Computed values

With r²SCAN+DMFT at 600 K with a fixed double counting, we obtain for tetragonal Fe₂B a magnetic ions' share of the states at the poorer edge of the gap by DMFT, taken as 0 if there is no gap or a wide band sets it of 0.00 %.

Calculations on intermetallic ZrVFe (space group Amm2) with r2SCAN yield a shear modulus of 53 GPa and a Young's modulus of 140 GPa.

Calculations on Al₇BN₈ (space group Cm) with r2SCAN yield a magnetic moment of 0.0 μB/atom.

Calculations on La₃Ni₄Ge₄ (lanthanum nickel germanide) (space group Immm) with r2SCAN yield a density of 7.35 g/cm³, an energy above competing phases of -3 meV/atom, a cohesive energy of 4.91 eV/atom and a states at Fermi level of 0.76 per eV per atom.

Calculations on the (012) surface of MgSiAsP (space group I2₁2₁2₁) with r2SCAN yield a surface energy of 0.8 J/m2.

With r2SCAN, we obtain for the (311) surface of intermetallic Ta₆Cu₈Be₁₅ (space group Fm3̄m) a surface energy of 2.9 J/m2.

Calculations on Cu11V6O26 (space group P-1) with r²SCAN+U yield a shear modulus of 43 GPa and a Young's modulus of 110 GPa.

With r²SCAN+U, we obtain for LiVF₃ (lithium vanadium fluoride) (space group R3c) a shear modulus of 32 GPa and a Young's modulus of 84 GPa.